Q: What does r2SCAN+rVV10//rev-vdW-DF2 give for NH₂ adsorbed on ethylbenzene-precovered Mo(321) (1.2 PhEt/nm²) (1.67 nm² cell, PhEt: ethylbenzene) (remark: the same calculation in rev-vdW-DF2 missed its lab check on clean surfaces; the clean surface's cell may differ in width)?
A: The change in adsorption energy from the clean surface (positive if weaker) is 0.05 eV.

Q: What does rev-vdW-DF2 give for N₂H₄ on Ru(10-15) with 0.6 p-cymene nm⁻² preadsorbed (1.69 nm² cell, cymene: p-cymene) (remark: this method missed its lab check on clean surfaces; the search may have missed a lower arrangement of the layer; the clean surface's cell may differ in width)?
A: The change in adsorption energy from the clean surface (positive if weaker) is 0.13 eV.

Q: What does optB88-vdW//rev-vdW-DF2 give for HCOOH adsorbed on Ir(111) precovered with 1.9 (Cp) per nm² (1.61 nm² cell) (remark: the same calculation in rev-vdW-DF2 missed its lab check on clean surfaces; the layer has a lower arrangement that the search missed; the clean surface's cell may differ in width)?
A: The change in adsorption energy from the clean surface (positive if weaker) is 0.13 eV.